DFT results

Compound; System; Functional; Remark; Result
the reaction Ru(Me-amd)(CO)* → Ru(CO)* + Me-amd* on Ru(10-15); Me-amd: N,N'-dimethylacetamidinate; optB88-vdW//rev-vdW-DF2; the same calculation in rev-vdW-DF2 missed its lab check; activation barrier relative to the adsorbed reactant 0.57 eV
MoCl2* → MoCl* + Cl* on Mo(110) already carrying 7.1 × 10¹⁴ N adatoms/cm²; supercell area of 1.12 nm²; RPBE//rev-vdW-DF2; "the layer rearranges into a higher form than its reference, and a lower one may exist; the saddle has no imaginary mode on a rigid slab"; "activation barrier relative to the adsorbed reactant 0.01 eV; reverse barrier height, Eb,rev, from products at infinite separation on the surface 0.37 eV"